Computed values

calcite-type VBO3 (R-3c) (element: V) was studied in PBEsol+U+V (U and V by linear response), where its largest moment of an atom by PBEsol+U+V equals 1.61 μB.
Within PBEsol+U+V (U and V by linear response), VO2(B) (C2/m) (element: V) is found to have a largest moment of an atom by PBEsol+U+V of 0.86 μB.
Within PBEsol+U+V (U and V by linear response), TiV3O9 (Cc) (element: V) is found to have a largest moment of an atom by PBEsol+U+V of 0.69 μB.
V3BO6 (Pnma) (element: V) was studied in PBEsol+U+V (U and V by linear response), where its largest moment of an atom by PBEsol+U+V equals 1.51 μB.
Ti2VO4 (C2/c) (element: V) was studied in PBEsol+U+V (U and V by linear response), where its largest moment of an atom by PBEsol+U+V equals 2.23 μB.
Within PBEsol+U+V (U and V by linear response), Ti6Ga2O (Fm-3m) (element: Ti) is found to have a largest moment of an atom by PBEsol+U+V of 0.00 μB.
Within PBEsol+U+V (U and V by linear response), α-sodium ferrite (R-3m) (element: Fe) is found to have a largest moment of an atom by PBEsol+U+V of 3.97 μB.